Relaxed structures from a DFT study of interstitial H near the interface of pseudomorphic Ge on Si(001)

They can include metastable forms and reference structures, such as a clean host or a free molecule. Learned potentials proposed many of the starting structures, and made any amorphous part.

A periodic cell (Ge240HSi240, net moment 1 μB), relaxed in HSE06:
481
Lattice="12.174 12.174 0 -12.174 12.174 0 0 0 33.8162" pbc="T T T"
Ge -0.607 1.822 0.696
Ge 3.044 3.042 0.697
Ge -1.817 5.469 0.689
Ge 1.827 6.692 0.698
Ge -6.694 7.908 0.695
Ge 5.479 7.91 0.698
Ge -3.042 9.127 0.696
Ge 9.13 9.128 0.695
Ge 0.609 10.344 0.697
Ge -7.913 11.562 0.696
Ge 4.262 11.562 0.697
Ge -4.26 12.781 0.696
Ge 7.914 12.78 0.696
Ge -0.612 13.988 0.688
Ge 3.045 15.211 0.694
Ge -5.478 16.433 0.697
Ge 6.698 16.428 0.694
Ge -1.827 17.648 0.696
Ge 1.827 18.864 0.695
Ge 0.61 22.518 0.695
Ge -2.419 7.296 2.15
Ge -1.226 15.809 2.148
Ge -1.214 3.647 2.162
Ge 2.435 4.866 2.163
Ge 1.219 8.519 2.163
Ge -7.302 9.735 2.158
Ge 4.871 9.737 2.162
Ge -3.65 10.955 2.16
Ge 8.521 10.953 2.161
Ge 0 12.169 2.161
Ge -8.521 13.389 2.159
Ge 3.653 13.387 2.162
Ge -4.87 14.606 2.161
Ge 7.306 14.604 2.163
Ge 2.436 17.036 2.157
Ge -6.087 18.258 2.164
Ge 6.09 18.254 2.156
Ge -2.438 19.475 2.16
Ge 1.216 20.69 2.158
Ge 0 24.343 2.159
Ge 0.61 4.258 3.625
Ge 4.261 5.474 3.625
Ge -4.242 6.678 3.599
Ge -0.606 7.911 3.624
Ge 3.046 9.126 3.622
Ge -5.476 10.344 3.616
Ge 6.697 10.345 3.624
Ge -1.826 11.562 3.623
Ge 10.348 11.561 3.62
Ge -10.349 12.783 3.618
Ge 1.827 12.775 3.621
Ge -6.696 13.998 3.62
Ge 5.48 13.996 3.622
Ge -3.045 15.214 3.623
Ge 9.135 15.21 3.622
Ge 0.603 16.407 3.598
Ge 4.263 17.643 3.615
Ge -4.261 18.867 3.624
Ge -0.61 20.08 3.617
Ge 3.045 21.296 3.614
Ge -4.839 8.507 5.048
Ge -0.018 18.227 5.047
Ge 1.218 2.43 5.087
Ge -3.648 4.863 5.08
Ge 0.002 6.084 5.085
Ge 3.654 7.302 5.085
Ge 7.304 8.519 5.086
Ge -1.216 9.738 5.086
Ge -9.738 10.952 5.07
Ge 2.436 10.951 5.084
Ge -6.083 12.172 5.08
Ge 6.087 12.171 5.086
Ge -2.435 13.388 5.084
Ge 9.742 13.384 5.086
Ge 1.216 14.6 5.08
Ge -7.304 15.822 5.087
Ge 4.87 15.821 5.083
Ge -3.654 17.041 5.085
Ge 3.655 19.47 5.075
Ge -1.221 21.907 5.08
Ge -1.825 5.475 6.546
Ge 1.828 6.695 6.548
Ge -6.655 7.879 6.501
Ge 5.479 7.91 6.548
Ge -3.044 9.128 6.546
Ge 0.61 10.346 6.548
Ge -7.919 11.568 6.534
Ge 4.262 11.558 6.547
Ge -4.262 12.782 6.548
Ge 7.915 12.778 6.547
Ge -0.609 13.997 6.546
Ge 3.045 15.205 6.543
Ge -5.48 16.434 6.549
Ge 6.701 16.424 6.543
Ge -1.826 17.649 6.546
Ge 1.813 18.815 6.498
Ge -3.043 21.302 6.548
Ge 0.611 22.526 6.532
Ge -0.606 1.821 6.551
Ge -9.131 15.213 6.551
Ge -7.225 9.726 7.932
Ge 1.158 20.634 7.929
Ge -1.217 3.652 8.012
Ge 2.436 4.871 8.011
Ge -6.078 6.076 8.006
Ge 6.087 6.086 8.011
Ge -2.433 7.303 8.008
Ge 1.218 8.521 8.012
Ge 4.87 9.735 8.012
Ge -3.653 10.957 8.01
Ge 8.519 10.952 8.011
Ge 0 12.173 8.01
Ge -8.508 13.388 8.014
Ge 3.652 13.382 8.01
Ge -4.867 14.609 8.01
Ge 7.307 14.602 8.01
Ge -1.219 15.823 8.008
Ge 2.433 17.029 8.005
Ge -2.436 19.476 8.01
Ge -0.01 24.335 8.014
Ge 3.15 20.971 9.202
Ge -3.044 3.045 9.474
Ge 0.599 4.294 9.474
Ge 4.26 5.482 9.475
Ge -4.257 6.691 9.47
Ge -0.613 7.926 9.473
Ge 3.043 9.131 9.475
Ge -5.475 10.345 9.481
Ge 6.696 10.339 9.476
Ge -1.829 11.571 9.473
Ge 10.338 11.57 9.479
Ge -10.371 12.849 9.458
Ge 1.825 12.781 9.474
Ge -6.692 14.01 9.479
Ge 5.484 13.979 9.47
Ge -3.043 15.219 9.475
Ge 0.608 16.428 9.47
Ge 4.275 17.608 9.462
Ge -4.261 18.867 9.476
Ge -0.611 20.08 9.48
H -9.436 10.041 10.207
Ge 1.202 2.479 10.949
Ge -3.653 4.869 10.939
Ge -0.008 6.11 10.944
Ge 3.652 7.307 10.939
Ge -4.861 8.518 10.934
Ge 7.305 8.517 10.94
Ge -1.219 9.749 10.937
Ge 2.434 10.957 10.938
Ge -6.086 12.181 10.932
Ge 6.09 12.163 10.94
Ge -2.437 13.395 10.937
Ge 9.734 13.397 10.942
Ge 1.216 14.606 10.938
Ge -7.305 15.834 10.942
Ge 4.877 15.795 10.94
Ge -3.654 17.043 10.938
Ge -0.005 18.251 10.934
Ge -1.222 21.916 10.931
Ge 3.674 19.41 10.956
Ge -9.846 11.286 11.211
Ge -0.618 1.838 12.406
Ge 3.043 3.059 12.406
Ge -1.831 5.486 12.403
Ge 1.825 6.706 12.403
Ge -6.688 7.926 12.399
Ge 5.477 7.915 12.403
Ge -3.042 9.136 12.402
Ge 9.13 9.131 12.403
Ge 0.607 10.354 12.402
Ge 4.259 11.568 12.401
Ge -4.261 12.785 12.403
Ge 7.91 12.785 12.404
Ge -0.611 14.002 12.402
Ge 3.041 15.217 12.402
Ge -5.479 16.439 12.405
Ge 6.694 16.436 12.401
Ge -1.83 17.653 12.403
Ge 1.811 18.873 12.4
Ge -7.855 11.627 12.485
Ge 0.527 22.535 12.481
Ge -1.224 3.663 13.868
Ge 2.432 4.883 13.868
Ge -6.09 6.092 13.862
Ge 6.085 6.091 13.866
Ge -2.438 7.31 13.866
Ge 1.215 8.53 13.866
Ge -7.307 9.735 13.88
Ge 4.866 9.742 13.864
Ge -3.655 10.96 13.865
Ge 8.521 10.96 13.866
Ge -0.002 12.178 13.865
Ge 12.132 12.209 13.91
Ge -8.511 13.447 13.913
Ge 3.649 13.393 13.865
Ge -4.872 14.613 13.866
Ge 7.302 14.613 13.867
Ge -1.218 15.828 13.864
Ge 2.434 17.048 13.863
Ge -2.435 19.48 13.865
Ge 1.221 20.693 13.879
Ge -3.048 3.05 15.33
Ge 0.607 4.266 15.327
Ge 4.26 5.487 15.33
Ge -4.265 6.703 15.325
Ge -0.61 7.917 15.325
Ge -9.133 9.136 15.339
Ge 3.041 9.137 15.327
Ge -5.476 10.354 15.331
Ge 6.693 10.35 15.325
Ge -1.828 11.569 15.325
Ge -10.352 12.792 15.336
Ge 1.824 12.786 15.326
Ge 5.475 14.003 15.325
Ge -3.044 15.22 15.325
Ge 0.607 16.44 15.324
Ge 4.259 17.658 15.323
Ge -4.262 18.874 15.326
Ge -0.614 20.089 15.331
Ge 10.316 11.58 15.362
Ge -6.681 14.034 15.362
Ge 1.214 2.444 16.799
Ge -3.657 4.877 16.793
Ge -0.003 6.092 16.792
Ge 3.65 7.312 16.794
Ge -4.872 8.527 16.794
Ge 7.303 8.525 16.792
Ge -1.22 9.743 16.791
Ge -9.743 10.965 16.799
Ge 2.431 10.961 16.793
Ge -6.088 12.181 16.797
Ge 6.083 12.178 16.791
Ge -2.436 13.394 16.79
Ge 9.72 13.41 16.816
Ge 1.216 14.613 16.79
Ge 4.867 15.83 16.789
Ge -7.301 15.853 16.817
Ge -3.653 17.048 16.791
Ge -0.001 18.264 16.794
Ge 3.652 19.479 16.796
Ge -1.221 21.917 16.799
Si -0.613 1.833 18.203
Si 3.041 3.051 18.203
Si -1.829 5.483 18.196
Si 1.824 6.7 18.197
Si -6.697 7.918 18.199
Si 5.477 7.918 18.197
Si -3.045 9.135 18.198
Si 9.127 9.133 18.199
Si 0.606 10.351 18.196
Si -7.914 11.571 18.2
Si 4.258 11.569 18.196
Si -4.26 12.787 18.199
Si 7.898 12.791 18.208
Si -0.61 14.004 18.195
Si 3.042 15.222 18.195
Si 6.691 16.44 18.197
Si -5.472 16.451 18.21
Si -1.828 17.656 18.197
Si 1.824 18.873 18.199
Si 0.605 22.526 18.201
Si -6.09 6.091 19.55
Si -2.437 7.308 19.549
Si 1.215 8.525 19.548
Si 4.868 9.744 19.548
Si 8.518 10.96 19.549
Si -0.002 12.178 19.548
Si 3.65 13.396 19.548
Si -1.22 15.829 19.548
Si 2.433 17.046 19.549
Si -0.003 0.005 19.551
Si -1.221 3.659 19.552
Si 2.431 4.876 19.552
Si 6.089 6.099 19.557
Si -7.307 9.744 19.551
Si -3.653 10.96 19.551
Si -8.524 13.397 19.551
Si -4.87 14.614 19.55
Si 7.295 14.617 19.556
Si -2.437 19.481 19.55
Si 1.216 20.7 19.55
Si -3.047 3.048 20.908
Si 0.606 4.267 20.91
Si 4.26 5.483 20.908
Si -4.262 6.698 20.906
Si -0.61 7.916 20.907
Si -9.132 9.134 20.908
Si 3.042 9.133 20.905
Si -5.48 10.351 20.907
Si 6.694 10.351 20.908
Si -1.827 11.568 20.907
Si 10.345 11.568 20.907
Si -10.35 12.787 20.908
Si 1.825 12.785 20.905
Si -6.697 14.004 20.907
Si 5.471 14.005 20.912
Si -3.044 15.22 20.907
Si 0.607 16.437 20.906
Si 4.258 17.655 20.907
Si -4.26 18.877 20.914
Si -0.611 20.09 20.907
Si 1.215 2.439 22.264
Si -3.655 4.873 22.264
Si -0.002 6.091 22.266
Si 3.651 7.308 22.264
Si -4.871 8.524 22.262
Si 7.304 8.528 22.268
Si -1.218 9.742 22.263
Si -9.741 10.96 22.264
Si 2.434 10.959 22.262
Si -6.088 12.177 22.263
Si 6.085 12.177 22.264
Si -2.436 13.394 22.263
Si 9.737 13.394 22.263
Si 1.216 14.611 22.262
Si -7.306 15.829 22.263
Si 4.865 15.83 22.266
Si -3.653 17.046 22.264
Si -0.002 18.263 22.262
Si 3.65 19.481 22.263
Si -1.219 21.916 22.263
Si -0.611 1.828 23.619
Si 3.042 3.046 23.619
Si -1.828 5.481 23.62
Si 1.825 6.699 23.62
Si -6.697 7.914 23.619
Si 5.477 7.915 23.62
Si -3.044 9.132 23.619
Si 9.13 9.135 23.621
Si 0.608 10.349 23.619
Si -7.914 11.567 23.619
Si 4.259 11.567 23.619
Si -4.262 12.784 23.619
Si 7.911 12.785 23.619
Si -0.609 14.002 23.62
Si 3.04 15.22 23.621
Si -5.48 16.436 23.619
Si 6.693 16.436 23.62
Si -1.827 17.654 23.619
Si 1.824 18.871 23.619
Si 0.607 22.524 23.619
Si -0.002 0.002 24.975
Si -1.219 3.654 24.975
Si 2.434 4.872 24.975
Si -6.089 6.088 24.976
Si 6.086 6.088 24.975
Si -2.436 7.306 24.976
Si 1.217 8.524 24.976
Si -7.306 9.74 24.975
Si 4.868 9.741 24.975
Si -3.653 10.958 24.975
Si 8.521 10.96 24.976
Si 0 12.175 24.975
Si -8.523 13.393 24.975
Si 3.651 13.393 24.975
Si -4.87 14.61 24.975
Si 7.303 14.61 24.975
Si -1.218 15.828 24.976
Si 2.432 17.045 24.977
Si -2.436 19.48 24.975
Si 1.216 20.697 24.975
Si -3.045 3.044 26.332
Si 0.608 4.262 26.331
Si 4.26 5.479 26.332
Si -4.262 6.695 26.331
Si -0.609 7.914 26.331
Si -9.131 9.131 26.331
Si 3.043 9.131 26.332
Si -5.479 10.348 26.331
Si 6.695 10.349 26.331
Si -1.827 11.565 26.331
Si 10.347 11.567 26.333
Si -10.349 12.783 26.331
Si 1.826 12.783 26.331
Si -6.696 14 26.331
Si 5.477 14 26.331
Si -3.044 15.218 26.331
Si 0.607 16.436 26.333
Si 4.26 17.652 26.331
Si -4.262 18.87 26.331
Si -0.61 20.088 26.332
Si 1.217 2.435 27.687
Si -3.653 4.87 27.687
Si 0 6.087 27.687
Si 3.651 7.305 27.688
Si -4.871 8.521 27.687
Si 7.303 8.522 27.688
Si -1.218 9.739 27.688
Si -9.74 10.957 27.687
Si 2.434 10.956 27.687
Si -6.088 12.174 27.687
Si 6.087 12.174 27.688
Si -2.435 13.391 27.687
Si 9.739 13.392 27.688
Si 1.217 14.609 27.687
Si -7.304 15.826 27.686
Si 4.869 15.826 27.688
Si -3.653 17.044 27.687
Si -0.001 18.262 27.688
Si 3.651 19.478 27.688
Si -1.218 21.914 27.688
Si -0.609 1.826 29.043
Si 3.044 3.042 29.042
Si -1.826 5.477 29.043
Si 1.826 6.695 29.044
Si -6.696 7.912 29.044
Si 5.478 7.913 29.043
Si -3.044 9.128 29.043
Si 9.13 9.13 29.043
Si 0.609 10.347 29.044
Si -7.913 11.564 29.044
Si 4.26 11.564 29.043
Si -4.261 12.781 29.043
Si 7.913 12.781 29.043
Si -0.609 13.999 29.044
Si 3.043 15.216 29.044
Si -5.479 16.434 29.043
Si 6.696 16.434 29.043
Si -1.827 17.652 29.044
Si 1.826 18.869 29.044
Si 0.608 22.521 29.044
Si 0 -0.001 30.4
Si -1.216 3.651 30.399
Si 2.437 4.868 30.398
Si -6.086 6.085 30.4
Si 6.086 6.086 30.399
Si -2.434 7.303 30.4
Si 1.218 8.521 30.4
Si -7.304 9.738 30.4
Si 4.869 9.738 30.4
Si -3.653 10.953 30.398
Si 8.521 10.955 30.4
Si 0 12.172 30.399
Si -8.522 13.39 30.399
Si 3.652 13.389 30.399
Si -4.87 14.608 30.399
Si 7.305 14.607 30.399
Si -1.218 15.825 30.4
Si 2.435 17.042 30.4
Si -2.436 19.478 30.4
Si 1.217 20.694 30.4
Si -3.043 3.041 31.756
Si 0.612 4.257 31.754
Si 4.261 5.477 31.758
Si -4.26 6.693 31.757
Si -0.608 7.91 31.757
Si 3.043 9.129 31.758
Si -5.478 10.346 31.757
Si 6.695 10.346 31.757
Si -1.827 11.56 31.753
Si 10.348 11.563 31.757
Si -10.347 12.78 31.757
Si 1.826 12.78 31.756
Si -6.696 13.999 31.757
Si 5.479 13.997 31.755
Si -3.044 15.216 31.756
Si 0.609 16.432 31.757
Si 4.262 17.649 31.756
Si -4.262 18.868 31.757
Si -0.609 20.085 31.757
Si 3.044 21.302 31.756
Si 1.219 2.432 33.108
Si -3.65 4.866 33.107
Si 0.006 6.083 33.104
Si 3.652 7.302 33.111
Si -4.868 8.519 33.108
Si 7.303 8.52 33.109
Si -1.217 9.736 33.108
Si -9.739 10.954 33.107
Si 2.435 10.954 33.11
Si -6.087 12.172 33.109
Si 6.087 12.172 33.109
Si -2.438 13.385 33.102
Si 9.74 13.389 33.109
Si 1.217 14.605 33.107
Si -7.304 15.825 33.109
Si 4.871 15.821 33.106
Si -3.653 17.042 33.108
Si -0.001 18.258 33.108
Si 3.653 19.475 33.107
Si -1.218 21.911 33.108
